DFT results

GGA-PBEsol predicts that an ordered PtGe0.5Si0.5(100) slab in #31 (9.1 Å slab) has a mean distance to the nearest neighbour of 2.412 Å, a distance between the film's outermost nuclei of 7.609 Å and a shortest distance between two atoms of 2.333 Å.
rVV10 gives a sheet of lead bromide PbBr2 in #166 (1 monolayer) a mean distance to the nearest neighbour of 3.083 Å, a height between the outermost atoms of 3.463 Å and a lattice constant a of 4.418 Å.
GGA-PBE gives a sheet of Bi4Te5S a mean distance to the nearest neighbour of 3.008 Å, a height between the outermost atoms of 7.681 Å, a lattice constant a of 4.358 Å, a lattice constant b of 7.545 Å, a mean distance from Te to its 3 nearest neighbours of 3.146 Å and a mean distance from S to its 3 nearest neighbours of 2.783 Å.
GGA-PBEsol predicts that a marcasite-type NiAs2(010) slab (14.4 Å slab) has a mean distance to the nearest neighbour of 2.312 Å, a distance between the film's outermost nuclei of 13.06 Å and a shortest distance between two atoms of 2.272 Å.